First-principles data

Ca6SnGeO2 (Pmma); SevenNet-l3i5+D3(BJ) (machine-learned potential); volume 21.3 Å³/atom
ordered Sn0.5Ge0.2Si0.3 (Imm2, orthorhombic), neutral germanium-site vacancy (V_{Ge}) (site 2 of 2), 30-atom supercell, elemental reference states; PET-OMat-S (machine-learned potential); formation enthalpy 1.61 eV
B1 scandium monosulfide, zinc substitutional on scandium (Zn_{Sc}), 12.5% Zn doping; DFT-r2SCAN; cell parameter a 5.215 Å; mean distance between the dopant and its 6 nearest neighbours 2.564 Å; lattice volume change on a per-atom basis 0.364 %
perovskite VScO3; GAM; maximum spin magnetic moment on a single atom 1.890 Bohr magnetons
Ti2Se (C2/m), (100) surface, 6.9 Å film; DFT-HSE06; work function φ 4.00 eV
Al2GaPSb2 (Cm, monoclinic), neutral antimony self-interstitial (Sb_{i}), 30 atoms/cell; DFT-r2SCAN (remark: doubtful); calculated largest energy gap near the Fermi level 0.388 eV; calculated E_gap (HOMO-LUMO) 0.000 eV
InZnPS(11-20) slab (R3m, rhombohedral), film thickness 4.0 Å; DFT-r2SCAN; γ_surf 0.47 J m-2
Ni2Zr2Si3 (P21/m, monoclinic), titanium substitutional on zirconium (Ti_{Zr}) (9-fold site), sublattice concentration 1/8; r2SCAN+SOC; average DOS within approximately ±0.4 eV of the Fermi level 0.455 states/eV per atom
Li3ClI2 (Imm2), neutral Cl vacancy, 30-atom cell; DFT-PBEsol; net spin magnetic moment per cell 1 Bohr magnetons; maximum spin magnetic moment on a single atom 0.072 Bohr magnetons
Heusler SnCuRh2; DFT-r2SCAN; calculated bandgap 0.00 eV
AlGa2Zr(100) slab (I-4m2, tetragonal), film thickness 5.8 Å; r2SCAN+SOC; γ_surf 1.70 J m-2
Cr2MnAg2S6 (C2/m, monoclinic); DFT-HSE06; calculated bandgap 0.77 eV
Ag3Au2La3 (P-62m, hexagonal); AM05; average DOS within approximately ±0.4 eV of the Fermi level 0.761 states/eV per atom
Pd4CaGe2(001) slab (P42/mnm, tetragonal), film thickness 9.6 Å; DFT-HSE06; calculated bandgap 0.00 eV
PtRhGe2(010) slab (Pmn21, orthorhombic), film thickness 11.1 Å; DFT-PBEsol; work function φ 4.80 eV
germanium disulfide (GeS2) (P42/nmc, tetragonal), lithium substitutional on germanium (Li_{Ge}), sublattice concentration 1/8; HSE06+D3(BJ); calculated largest energy gap near the Fermi level 1.655 eV; calculated E_gap (HOMO-LUMO) 0.000 eV [observed: undoped GeS2 (amorphous): optical gap = 3.07 eV (298 K, Tauc gap)]